First-principles data

| Compound | System | Method | Remark | Result |
|---|---|---|---|---|
| clean Cu(111) | reaction [C6H4N3]* + Ru(tmm)(CO)3 → [C6H4N3]Ru(tmm)(CO)2* + CO (Ru(tmm)(CO)3 = tricarbonyl(trimethylenemethane)ruthenium) at a full inhibitor layer of benzotriazole (bound by benzotriazole → C6H4N3* + ½ H2; 4.7 per nm²), surface cell area 1.48 nm², p = 10 Pa | transition-state theory on r2SCAN+rVV10 | not checked against measurements; from a constrained structure, not a true saddle; the final products' energy is unknown; with estimated vibrations | log10(r_net / s⁻¹) per site at 150 °C, competing reactions neglected -48.7; log10(r_net / s⁻¹) per site at 250 °C, competing reactions neglected -39.6; log10(r_net / s⁻¹) per site at 350 °C, competing reactions neglected -33.4 |
| amorphous Si3N4 with surface densities of 4.3 NH2 and 4.3 NH per nm² | tricarbonyl(trimethylenemethane)ruthenium adsorbed on a full inhibitor layer of 1,2-ethanedithiol (bound by ethanedithiol + NH2* → C2H5S2* + NH3; 3.4 per nm²), less one molecule per cell,, cell footprint 1.16 nm² | HSE06-D3(BJ)//r2SCAN+rVV10 | not checked against measurements; one patch of a glass that a learned potential made; the reference layer relaxed to a lower form; the slab has a lower form | ΔE_ads for the molecularly adsorbed state (negative = stable) -0.83 eV |